Calculated properties

Within r²SCAN+rVV10, a sheet of graphite (C) (space group P63/mmc) (2 layers) is found to have a cleavage energy of 0.40 J/m².
A nanosheet of monoclinic InTeI (space group P2₁/c) (2 layers thick) was studied in PBE+D3(BJ), where its electron affinity equals 4.58 eV.
When ZrN (Fm-3m) is measured, the work function is 3.9 eV. Within DFT (LDA), the rock-salt zirconium(III) nitride (001) surface (20.5 Å slab) is found to have a work function of 2.69 eV.
Within DFT (r2SCAN), the (111) surface of diamond cubic Si (space group Fd-3m) (9.4 Å film, hydrogen-capped) is found to have a distance between the film's outermost nuclei other than H of 7.008 Å and a shortest distance between two atoms other than H of 2.347 Å.
A nanosheet of monoclinic Zr₃Hf₂S₁₀ (space group C2/m) (1 layer thick) was studied in DFT (r2SCAN), where its electron affinity equals 5.22 eV.
the orthorhombic MoWVSi₆ (100) surface (space group Fmm2) (9.0 Å slab) was studied in DFT (PBEsol), where its surface energy equals 2.43 J/m².
Within DFT (LDA), β-W-type InNb₃ is found to have a density of states within about 0.4 eV of the Fermi level of 1.348 states/eV per atom.
Within DFT (LDA), aluminum on the tin site in rhombohedral magnesium metastannate (MgSnO₃) (space group R3m) (1 in every 7, with +2% equibiaxial strain parallel to (0001) in the ordered crystal's frame) is found to have a net spin moment of the cell of 1 μB and a largest spin moment on one atom of 0.107 μB.
A (11-20) film of Cs2O (about 8 Å thick, with K for the outermost Cs) was studied in PBE+D3(BJ), where its electron affinity equals 1.43 eV.
Within r²SCAN+D3(BJ), a nanosheet of trigonal GaInSe₂ (space group P3m1) (1 layer thick) is found to have a calculated band gap of 2.03 eV.
Within DFT (PBE), the hexagonal La₂SSe₂ (11-20) surface (space group P-6m2) (7.0 Å slab) is found to have an electron affinity of 2.72 eV.
rhombohedral InSbTe₃ (space group R3m) was studied in r²SCAN+D3(BJ) (remark: doubtful), where its density of states within about 0.4 eV of the Fermi level equals 0.191 states/eV per atom.